First-principles data

Calculations on an O vacancy with added 2 F near the interface of orthorhombic Hf0.5Zr0.5O2(100) on amorphous SiO2 (1.9 Å into the amorphous SiO2 from interface 1) with r2SCAN (remark: one site in one model; not checked against measurements) yield a binding energy (positive if bound) relative to 2 separate atoms of interstitial F 5.9 Å into the amorphous SiO2 (Fermi level at mid-gap of orthorhombic Hf0.5Zr0.5O2) of 4.56 eV and a binding energy (positive if bound) relative to 2 separate atoms of interstitial F 5.9 Å into the amorphous SiO2 (Fermi level at the CBM of orthorhombic Hf0.5Zr0.5O2) of 0.10 eV.